First-principles data

MgCoSnO4 in Imma, No. 74 by r2SCAN+U (remark: without LO-TO splitting) => highest zone-center phonon frequency 647 cm⁻¹
ScFe4P2 in P4_2/mnm, No. 136 by r2SCAN meta-GGA (remark: without LO-TO splitting) => highest zone-center phonon frequency 423 cm⁻¹